- monoclinic zirconia (P2_1/c), Vac_Zr center, charge -1, spin 1/2, about C1 symmetry, nucleus: Zr with 7 O at 2.06 to 2.28 Å, 5.8 Å from the atom with the most spin: hybrid DFT (HSE06) (remark: the state is in doubt; the isotropic part is numerically unsure by about 3 MHz; the isotropic part lacks core polarization) principal ⁹¹Zr hyperfine value (smallest in size) -0.54 MHz, principal ⁹¹Zr hyperfine value (middle in size) -0.57 MHz, principal ⁹¹Zr hyperfine value (largest in size) -0.88 MHz